| crystal | symmetry | system | theory | minimum Co/Zr site-exchange energy [eV] |
|---|---|---|---|---|
| Heusler Co₂ZrSn | Fm3̄m | elements: Co and Zr | r2SCAN | 3.58 |